- BaFeSi4O10 (P4/ncc): vdW-DF3-opt2 (remark: in its own antiferromagnetic order) magnetic moment per atom 0.00 μB/atom